DFT results

r²SCAN gives the (011) surface of YMg10Ag2 in Fmmm (ending in half a plane of Mg over Mg and Mg2Ag2 and, on the other side, ending in half a plane of Mg over YMg4) an averaged surface energy E_surf of 0.90 J/m² and an azimuthally averaged mean surface stress (tensile > 0) of 0.6 N/m.

r²SCAN predicts that a (110)-oriented Sc2Rh5GaB2 surface in P4/mbm (terminated by 2 Ga over ScRh2 and, on the other side, terminated by ScRh2 over B) has an averaged surface energy E_surf of 2.29 J/m² and an azimuthally averaged mean surface stress (tensile > 0) of 1.8 N/m.

r²SCAN gives a (10-11)-oriented ScRh3Si7 surface in R-3c (terminated by Si over RhSi and Si and, on the other side, terminated by Si over RhSi and Sc) an averaged surface energy E_surf of 1.61 J/m² and an azimuthally averaged mean surface stress (tensile > 0) of 1.1 N/m.

r²SCAN gives a (110)-oriented famatinite Cu3SbS4 surface in I-42m (terminated by half a plane of S over 2 Cu and, on the other side, terminated by half a plane of S over CuSbS2) an averaged surface energy E_surf of 0.41 J/m² and an azimuthally averaged mean surface stress (tensile > 0) of 0.5 N/m.

r²SCAN gives the (001) surface of Sc2CoAl8 in P4/mmm (ending in 2 Al over Co and, on the other side, ending in ScAl over 2 Al and ScAl) an averaged surface energy E_surf of 1.53 J/m² and an azimuthally averaged mean surface stress (tensile > 0) of 2.0 N/m.

r²SCAN gives the (100) surface of MgNbRu2 in P4/mmm (ending in MgNb over 2 Ru and, on the other side, ending in 2 Ru over MgNb) an averaged surface energy E_surf of 2.70 J/m² and an azimuthally averaged mean surface stress (tensile > 0) of 0.7 N/m.

r²SCAN predicts that a (100)-oriented Ir3Sn7 surface in Im-3m (terminated by 2 Sn over IrSn4 and, on the other side, terminated by IrSn4 over Ir4Sn4) has an averaged surface energy E_surf of 0.88 J/m² and an azimuthally averaged mean surface stress (tensile > 0) of 0.6 N/m.

r²SCAN predicts that a (10-10)-oriented TiS surface in P-6m2 (terminated by Ti over S and, on the other side, terminated by S over Ti) has an averaged surface energy E_surf of 1.78 J/m² and an azimuthally averaged mean surface stress (tensile > 0) of 1.3 N/m.

r²SCAN predicts that a (100)-oriented Ti2Co6B surface in Fm-3m (terminated by Co4B over Co and, on the other side, terminated by Co over 2 Ti) has an averaged surface energy E_surf of 2.86 J/m² and an azimuthally averaged mean surface stress (tensile > 0) of 2.5 N/m.

r²SCAN predicts that a (001)-oriented PbZrO3 surface in Pbam (terminated by Pb2O2 over 2 O and, on the other side, terminated by 2 O over 2 Zr) has an averaged surface energy E_surf of 0.83 J/m², a depth of empty surface states below the conduction band minimum of 0.20 eV and an azimuthally averaged mean surface stress (tensile > 0) of 1.8 N/m.

r²SCAN predicts that a (100)-oriented Ni3PtSi4 surface in Pm (terminated by Si over 2 Ni and, on the other side, terminated by Si over NiPt, Si and Si) has an averaged surface energy E_surf of 2.16 J/m² and an azimuthally averaged mean surface stress (tensile > 0) of 2.3 N/m.

r²SCAN predicts that the (001) surface of Ca2Pd2Ga in C2/c (ending in Ga over Ca and, on the other side, ending in Ca over 2 Pd) has an averaged surface energy E_surf of 1.10 J/m² and an azimuthally averaged mean surface stress (tensile > 0) of 1.1 N/m.

r²SCAN+rVV10 predicts that a (10-11)-oriented Pb2Bi2Te5 surface in P-3m1 (terminated by Te over Te and Te and, on the other side, terminated by Te over Te and Pb) has an averaged surface energy E_surf of 0.55 J/m² and an azimuthally averaged mean surface stress (tensile > 0) of 0.8 N/m.

r²SCAN gives a (101)-oriented TiRh4Zn2Al surface in P4/mmm (terminated by half a plane of Rh over TiAl and, on the other side, terminated by half a plane of Rh over 2 Zn) an averaged surface energy E_surf of 2.57 J/m² and an azimuthally averaged mean surface stress (tensile > 0) of 1.6 N/m.

r²SCAN predicts that a (010)-oriented Pb3ZrTi2O9 surface in Pmm2 (terminated by PbO over TiO2, PbO and TiO2 and, on the other side, terminated by ZrO2 over PbO) has an averaged surface energy E_surf of 0.83 J/m² and an azimuthally averaged mean surface stress (tensile > 0) of 2.4 N/m.

r²SCAN predicts that a (210)-oriented CaCr2Al10 surface in P4/nmm (terminated by 2 Al over 4 Al and, on the other side, terminated by CrAl3 over 2 Ca) has an averaged surface energy E_surf of 1.29 J/m² and an azimuthally averaged mean surface stress (tensile > 0) of 0.7 N/m.

r²SCAN gives the (001) surface of Nb5Ga in Cmmm (ending in 3 Nb over Nb2Ga and, on the other side, ending in Nb2Ga over 3 Nb) an averaged surface energy E_surf of 2.42 J/m² and an azimuthally averaged mean surface stress (tensile > 0) of 2.8 N/m.

r²SCAN gives a (001)-oriented Ni2Pt surface in C2/m (terminated by Ni over Pt and, on the other side, terminated by Pt over Ni) an averaged surface energy E_surf of 2.26 J/m² and an azimuthally averaged mean surface stress (tensile > 0) of 2.2 N/m.

r²SCAN predicts that the (11-1) surface of Cu2ZnSnSeS3 in P1 (ending in Cu over SnS2 and, on the other side, ending in S over CuZn) has an averaged surface energy E_surf of 0.55 J/m² and an azimuthally averaged mean surface stress (tensile > 0) of 0.5 N/m.

r²SCAN+rVV10 predicts that a (021)-oriented NbNiTe5 surface in Cmcm (terminated by Te over Te, Ni and Te and, on the other side, terminated by Te over NbTe) has an averaged surface energy E_surf of 0.41 J/m² and an azimuthally averaged mean surface stress (tensile > 0) of 0.3 N/m.

r²SCAN gives a (110)-oriented Ca3Si8P14 surface in P21/c (terminated by P (out of CaP) over Ca (out of CaP), P, Si, P, P (out of CaP) and Si and, on the other side, terminated by Ca (out of CaP) over P, P (out of CaP), Ca, Ca (out of CaP) and P) an averaged surface energy E_surf of 0.84 J/m² and an azimuthally averaged mean surface stress (tensile > 0) of 0.7 N/m.

r²SCAN+rVV10 predicts that a (110)-oriented GaAl4Sb5 surface in Imm2 (terminated by Ga over Sb and, on the other side, terminated by Sb over Al, Sb, Al, Sb, Al, Sb and Al) has an averaged surface energy E_surf of 0.92 J/m² and an azimuthally averaged mean surface stress (tensile > 0) of 1.4 N/m.

r²SCAN predicts that the (100) surface of Sc3Ir4Zn in P4/mmm (ending in Sc3Zn over 4 Ir and, on the other side, ending in 4 Ir over Sc3Zn) has an averaged surface energy E_surf of 2.66 J/m² and an azimuthally averaged mean surface stress (tensile > 0) of 1.2 N/m.

r²SCAN+rVV10 gives a (021)-oriented La3SbSe6 surface in Cmc21 (terminated by 2 Se over La and, on the other side, terminated by Se over Sb) an averaged surface energy E_surf of 0.47 J/m² and an azimuthally averaged mean surface stress (tensile > 0) of 0.5 N/m.

r²SCAN+rVV10 predicts that a (105)-oriented BaMnSb2 surface in I4/mmm (terminated by Sb over Mn and, on the other side, terminated by Mn over BaSb) has an averaged surface energy E_surf of 0.66 J/m² and an azimuthally averaged mean surface stress (tensile > 0) of 0.4 N/m.

r²SCAN predicts that the (100) surface of Sr2AuAl7 in P4mm (ending in SrAuAl3 over SrAl4 and, on the other side, ending in SrAl4 over SrAuAl3) has an averaged surface energy E_surf of 0.98 J/m² and an azimuthally averaged mean surface stress (tensile > 0) of 1.5 N/m.

r²SCAN gives a (10-12)-oriented NdAgPb surface in P63mc (terminated by half a plane of Ag over Pb and 2 Nd and, on the other side, terminated by half a plane of Ag over Pb) an averaged surface energy E_surf of 0.98 J/m² and an azimuthally averaged mean surface stress (tensile > 0) of 0.7 N/m.

r²SCAN gives the (211) surface of Ba4CaB3N6 in Im-3m (ending in N (out of 3 N) over Ba2CaB and, on the other side, ending in 2 N (out of 3 N) over Ba2B2) an averaged surface energy E_surf of 0.51 J/m² and an azimuthally averaged mean surface stress (tensile > 0) of -0.1 N/m.

r²SCAN predicts that a (001)-oriented Zn2Ge2AsP3 surface in C2 (terminated by Zn over P and, on the other side, terminated by As over Zn) has an averaged surface energy E_surf of 1.02 J/m² and an azimuthally averaged mean surface stress (tensile > 0) of 1.6 N/m.

r²SCAN+rVV10 predicts that a (001)-oriented La6SnP4 surface in Cmcm (terminated by La over P and, on the other side, terminated by LaSn over La) has an averaged surface energy E_surf of 1.00 J/m² and an azimuthally averaged mean surface stress (tensile > 0) of 0.5 N/m.

r²SCAN+rVV10 gives a (100)-oriented Dy2CdS4 surface in Fd-3m (terminated by half a plane of Cd over Dy2S4) an averaged surface energy E_surf of 0.77 J/m², a height of occupied surface states above the valence-band maximum (VBM) of 0.15 eV and an azimuthally averaged mean surface stress (tensile > 0) of 0.6 N/m.

r²SCAN gives the (110) surface of Ni2GaO4 in Fd-3m (ending in NiGaO2 over O and, on the other side, ending in NiO2 over NiGaO2) an averaged surface energy E_surf of 1.70 J/m² and an azimuthally averaged mean surface stress (tensile > 0) of -0.2 N/m.